r2SCAN+rVV10 predicts that a full inhibitor layer of aniline (bound by aniline + Cl* → C6H6N* + HCl) on Si(100)-(2×1) with Cl-Si-Si-Cl surface dimers (one Cl per dimer atom) (1.18 nm² cell, 3.4 molecules per nm²) (remark: this method missed its lab check on layers' densities and losses; this layer may not form) has a mean energy of reaction per molecule of 0.17 eV and a ΔEr of re-attaching the weakest-held molecule of -0.01 eV. ωB97M-V//r2SCAN+rVV10 predicts that the etch step *HfF4 + *O + HF(g) + H2O(g) → *HfF4-F + *O-H + H2O(g) (HF splitting its H-F bond over HfF4 and O, with H2O as the proton's relay) on amorphous HfO₂ film surface carrying 6.7 fluorine atoms per nm² (at a site where one Hf atom starts bonded to O at 1.96, O at 2.03, O at 2.03, F at 2.16, F at 2.18, F at 2.25, F at 2.43 Å, 1.19 nm² cell) (remark: not checked against measurements; one patch of a glass that a learned potential made; one site of one small amorphous model; the surface is metastable, as it has a lower form) has a ΔEco-ads of the two molecules prior to reaction (negative means binding) of -1.89 eV. r2SCAN on HSE06 geometries gives a nitrogen-on-gallium antisite defect (N_Ga) in gallium mononitride (charge +3, spin 1/2, about Cs symmetry, nucleus: Ga with 4 N at 1.94 to 1.96 Å, 4.73 Å from the atom with the most spin, mean of 2 alike) an atomic spin population (Voronoi partitioning) of 0.003 electrons. harmonic transition-state theory on optB88-vdW//rev-vdW-DF2 predicts that the reaction CH3NCH2* → CH2NCH2* + H* on Si-terminated tetragonal WSi2(112) (remark: the same calculation in rev-vdW-DF2 missed its lab check on barriers) has a base-10 logarithm of the per-site reverse rate constant in s⁻¹ at 300 °C and unit coverages of 2.5 and a log10 of the probability of reaction per surface impingement from the gas at 300 °C of 0.0. r2SCAN gives an O vacancy holding one H in amorphous In-Ga-Zn oxide (In:Ga:Zn = 1:4:1) (charge -1, with H bonded to Zn at 1.70 Å, Ga at 1.80 Å, and 2.45 Å from the nearest O) (remark: a learned potential made the glass; this method's wavenumbers just missed their lab check) a maximum harmonic vibrational wavenumber of H of 1352 cm-1 and a Bader net charge on hydrogen of -0.48 e. BEEF-vdW on rev-vdW-DF2 geometries predicts that an ordered monolayer of the thiol C4H10S (R-SH → RS* + ½ H2, R = butyl) on bare W(110) (4.04 molecules per nm², 2 per cell) (remark: not checked against measurements) has a SAM formation energy per molecule vs the unfunctionalized surface and gas-phase precursor (negative if exothermic) of -2.32 eV and a bare-surface work function Φ0 of 5.07 eV. r2SCAN+rVV10 gives the reaction Cl(g) → Cl(surface) on Ru(0001)-(2×2)-O (0.25 ML, hcp sites) after adsorption of 7.9 Cl/nm² (1.01 nm² cell) (remark: this method missed its lab check) a mean reaction energy between zero coverage and this coverage of -3.41 eV. rev-vdW-DF2//r2SCAN+rVV10 predicts that NH₃ on clean Ge(100)-p(2×2) with buckled dimers (coverage 0.78 per nm², intact) (remark: the same calculation in r2SCAN+rVV10 missed its lab check) has an adsorption energy E_ads (negative = exothermic) of -1.00 eV. PBEsol (partly with r2SCAN force constants) + T-matrix and Boltzmann transport predicts that an yttrium-on-gallium substitution (Y_Ga) in beta-gallium sesquioxide in C2/m (octahedral Ga site, neutral, 1e20 defects/cm³) (remark: the same calculation in r2SCAN missed its lab check) has an average rate of phonon scattering by defects at 1.5 THz of 3.6 ns⁻¹, an average rate of phonon scattering by defects at 2 THz of 36 ns⁻¹, an average rate of phonon scattering by defects at 3 THz of 66 ns⁻¹, an average rate of phonon scattering by defects at 4 THz of 59 ns⁻¹ and an average rate of phonon scattering by defects at 6 THz of 44 ns⁻¹. optB88-vdW//rev-vdW-DF2 gives PF₃ adsorbed on Ru/Si-terminated CsCl-type RuSi(110) (0.97 nm² cell) (remark: not checked against measurements; at best metastable in rev-vdW-DF2; a forced packing, past saturation) a mean adsorption energy (per adsorbate, negative for favorable adsorption) at a surface density of 7.2 nm⁻² of -0.30 eV. HSE06-D3(BJ)//r2SCAN+rVV10 gives the reaction Mg* + SiF4(g) → [1 Si in Mg's place, with 2 F adsorbed]* + MgF2(g) at a top Mg atom (originally bonded to 5 O) on clean MgO(100) (1.41 nm² cell) (remark: not checked against measurements) a conversion reaction energy of 2.48 eV. RPBE-D3//r2SCAN+rVV10 gives acetic acid adsorbed on hydroxylated hexagonal La2O3(0001), with 10.0 OH per nm² (coverage 0.83 per nm², intact) (remark: not checked against measurements; one of several forms of this termination; the surface is metastable, as it has a lower form; at best metastable, as a reacted form is lower in r2SCAN+rVV10; a bond of the surface opens) an adsorption energy E_ads (negative = exothermic) of -0.37 eV. ωB97M-V without VV10//ωB97X-D3(BJ) predicts that gaseous SiH2Cl (name: chlorosilyl radical) has a μ of 1.15 D. ωB97M-V/SMD//B3LYP-D4 predicts that the aqueous oxidation of the Ge-Si bond of GeH(GeH3)(SiH3)-SiH3 (a cluster model of SiGe) by HO2⁻ (3 further explicit waters, etchant at 1 mol/L, multistep oxidation) (remark: this method missed its lab check; no saddle was found, so a constrained structure stands in for it) has an electronic energy of the germanium–silicon bond cleavage transition state (TS2) referenced to the infinitely separated reactants of -36.8 kJ/mol. HSE06 on r2SCAN geometries predicts that an In atom (bonded to 6 O; to 5 O without the defect; 3.92 Å from the defect) at an O vacancy (charge +2; the missing O was bonded to 1 In and 3 Zn; nearest metals Zn at 2.0 Å, In at 2.2 Å, Zn at 2.4 Å, Zn at 2.7 Å and Zn at 3.3 Å) in non-crystalline InGaZnO₄ (remark: such values missed their lab check, which had only other elements; a learned potential made the glass; includes a lasting rearrangement of the glass) has a C_Q (e²qQ/h) of ¹¹⁵In of 231 MHz. scalar-relativistic ωB97M-V predicts that a free pair of neutral sulfur and iridium atoms (lowest electronic state found, relative to the separate atoms) (remark: not checked against measurements; lacks spin-orbit coupling, which matters here) has an energy relative to the separated atoms at R = 1 Å of 124.6 eV, an energy relative to the separated atoms at R = 1.1 Å of 75.87 eV, an energy relative to the separated atoms at R = 1.2 Å of 45.23 eV, an energy relative to the separated atoms at R = 1.3 Å of 25.99 eV, an energy relative to the separated atoms at R = 1.4 Å of 13.83 eV and an energy relative to the separated atoms at R = 1.5 Å of 6.159 eV. B2GP-PLYP-D3(BJ)//ωB97X-D3(BJ) gives the reaction Cu(OAc)₂(g) + e⁻ → Cu(OAc)⁺(g) + OAc(g) + 2e⁻ (remark: not checked against measurements) an Eth (thermochemical, 0 K) of 12.24 eV. r2SCAN gives wurtzite GaN with Y on 16.7% of the cation sites ((0001) film at +2% biaxial strain, one quasi-random Ga40Y8N48 cell) (remark: the same calculation in r2SCAN+rVV10 missed its lab check) an optical dielectric constant normal to the c-axis of 5.89 and an extraordinary component of the high-frequency dielectric tensor, E ∥ c of 5.87. B2GP-PLYP-D3(BJ)//ωB97X-D3(BJ) gives the gas-phase ion-pair formation e⁻ + MgCp(SMe) → MgCp⁺ + SMe⁻ + e⁻ (remark: not checked against measurements) an Eth (thermochemical, 0 K) of 8.08 eV. PBEsol ΔSCF on r2SCAN+rVV10 geometries gives a surface Ga atom (bonded to 4 As; 1.6 Å below the surface's top heavy atom; one of 8 alike) of GaAs(100)-(2×2), ending in As dimers with one H each (remark: its lab check passed, but had no case like this; its calibration, in a metal, may not carry over) a Ga 2p3/2 BE (vs. E_vac, one-point calibration to experiment) of 1121.38 eV. scalar-relativistic PBE0 gives a free pair of neutral neon and ruthenium atoms (lowest electronic state found, classical scattering by the repulsive part of the potential, by centre-of-mass energy) (remark: not checked against measurements) a transport cross section at 100 eV of 3.11 Å², a transport cross section at 300 eV of 1.80 Å², a transport cross section at 1000 eV of 0.914 Å² and a transport cross section at 3000 eV of 0.429 Å². LAK on r2SCAN geometries predicts that an In atom (neighbours O at 2.06, 2.12, 2.15, 2.17, 2.17 and 2.27 Å; nearest metal In at 3.11 Å; 3.91 Å from the defect) at an O vacancy (charge +1; the missing O was bonded to 1 In and 3 Zn; nearest metals Zn at 1.8 Å, In at 2.0 Å, Zn at 2.5 Å, Zn at 2.8 Å and Zn at 3.7 Å) in amorphous multicomponent oxide with In, Ga and Zn cations in a mole ratio of 5:1:6 (remark: not checked against measurements; a learned potential made the glass; it may ionize in a larger cell; the isotropic part lacks core polarization; this form is never the stable one in HSE06) has a ¹¹⁵In hyperfine tensor average (Axx + Ayy + Azz)/3 of 31.1 MHz, a principal hyperfine parameter Aii of ¹¹⁵In (smallest in magnitude) of 29.2 MHz, a ¹¹⁵In hyperfine interaction along the principal axis of second-strongest coupling of 29.7 MHz and a ¹¹⁵In HFCC (largest-magnitude principal component) of 34.5 MHz. r2SCAN gives Ca_Al-V_Al pair in CaAl₄ in I4/mmm (remark: not checked against measurements) a migration volume ΔVm along [001] of 17.5 Å3, a Vineyard prefactor of the jump rate, c-axis hop of 23 THz and a modulus of the saddle-point imaginary phonon frequency for c-axis migration of 2.1 THz. RPBE gives the vacancy-mediated Al self-diffusion jump in WAl₅ in P6₃22 (2.74 Å jump with fractional vector 0, -0.33, 0.25, from the 2d Al site to the 6g Al site) (remark: not checked against measurements) an activation barrier for the jump of 0.95 eV and a migration energy of the reverse jump, Em,rev of 0.57 eV. scalar-relativistic MP2 predicts that a free pair of neutral argon and lutetium atoms (lowest electronic state found, relative to the separate atoms) (remark: not checked against measurements) has an energy relative to the separated atoms at R = 1.6 Å of 14.33 eV, an energy relative to the separated atoms at R = 1.8 Å of 7.064 eV, an energy relative to the separated atoms at R = 2 Å of 3.526 eV, an energy relative to the separated atoms at R = 2.2 Å of 1.875 eV, an energy relative to the separated atoms at R = 2.4 Å of 1.102 eV and an energy relative to the separated atoms at R = 2.6 Å of 0.648 eV. r2SCAN+rVV10 gives the reaction Nb-O + H2O → Nb-OH + H-O of one molecule with one Nb-O bond in glassy Nb₂O₅ (at one 2.05 Å bond picked as typical, with the attacked Nb bonded to 7 O, and the leaving O to 2 Nb at an angle of 110° to the bond, in the product) (remark: a learned potential made the glass; other bonds change too; the attacked bond doesn't fully break) a Bader charge on the attacked Nb atom of 2.89 e, an atoms-in-molecules (AIM) net charge of the leaving oxygen of -1.24 e, a Bader effective charge of the O atom originating from the molecule of -1.24 e and a Bader charge q(H) of the transferred atom of 0.66 e. transition-state theory on optB88-vdW//r2SCAN+rVV10 gives the reaction Ru(tmm)(CO)3 → Ru(tmm)(CO)2* + CO (Ru(tmm)(CO)3 = tricarbonyl(trimethylenemethane)ruthenium) at a full inhibitor layer of 3-hexyne (bound by hexyne + H* → C6H11*; 2.7 per nm²), less one molecule per cell, on amorphous MoO3 with 4.1 OH per nm² (a model of molybdenum's native oxide) (1.46 nm² cell, gas at 10 Pa) (remark: not checked against measurements; an unconfirmed saddle; one patch of a glass that a learned potential made; with estimated vibrations) a log10 of the net turnover frequency in s⁻¹ at 150 °C, neglecting competing reactions of -11.4, a log10 of the net turnover frequency in s⁻¹ at 250 °C, neglecting competing reactions of -9.3 and a log10 of the net turnover frequency in s⁻¹ at 350 °C, neglecting competing reactions of -7.8. RPBE//rev-vdW-DF2 gives the reaction 13 Al(CH3CH(CH2)CH3)3(g) + 3 TiBr4(g) → Ti3Al(s) + 12 Al(CH3CH(CH2)CH3)2Br(g) + 15/2 CH3CH(CH3)CH3(g) + 15/2 CH3C(CH2)CH3(g) (remark: this method missed its lab check, putting depositions too far uphill) an E_elec(products) − E_elec(reactants) of -4.06 eV, a Gibbs reaction energy at 200 °C, all gases at 1 bar each of -13.04 eV, a Gibbs reaction energy at 300 °C, all gases at 1 bar each of -14.83 eV and a Gibbs reaction energy at 400 °C, all gases at 1 bar each of -16.59 eV. r2SCAN predicts that an O atom (bonded to 4 In; 2.70 Å from the defect) at interstitial H (charge -1; as a hydroxyl; nearest metals Zn at 2.5 Å, In at 2.6 Å, In at 2.7 Å, Zn at 2.8 Å and In at 2.8 Å) in amorphous InZnO_x (In/Zn = 1/1) (remark: not checked against measurements; a learned potential made the glass; it may ionize in a larger cell; metals trap two of the electrons, and in HSE06 such forms are almost never as stable as charge +1; includes a lasting rearrangement of the glass; without the cell's charged background, about 0.2 eV higher per unit of positive charge; with the core hole its sign may differ) has an initial-state O 1s core-level binding energy shift relative to the O average in the defect-free film of 0.40 eV and an O 1s BE shift (initial state only, same atom, defective minus pristine) of -0.14 eV. ωB97M-V//ωB97X-D3(BJ) predicts that gaseous GaMe3(CO) (name: carbonyltrimethylgallium) has a change in cation energy upon geometry optimization from the neutral structure of -0.99 eV. r2SCAN+rVV10 predicts that the initially clean β-Si₃N₄(101̄0) surface after adsorption of 4.5 HCl molecules per nm² (1.32 nm² cell) (remark: a rebuilt layer, which a real surface needn't reach; from a provisional projection) has an ICOHP(Cl-Si), mean for added Cl bonded to 1 Si of -7.53 eV and a mean Cl-Si bond order (ICOBI) for added Cl bonded to 1 Si of 0.85. r2SCAN+rVV10 on rescaled PBEsol geometries predicts that the (3 2 -1) surface of MoSi2 (C11b structure, unreconstructed, vicinal to (110), third lowest-energy edge termination in PBEsol at midway chemical potentials, whose least coordinated atom is Mo with 5 neighbours, with 1 fewer Si atom per period than the crystal and its terraces would have) (remark: not checked against measurements) has a vacuum work function of 3.84 eV.